DFT results

compound; symmetry; measured; theory; calculated widest gap near the Fermi level [eV]; calculated gap between filled and empty levels [eV]
ceria (CeO2); Fm-3m, no. 225; band gap 3.2 eV (bulk); HSE06; 3.437; 3.437
beta-NaS; P63/mmc; -; HSE06@PBE; 2.303; 2.303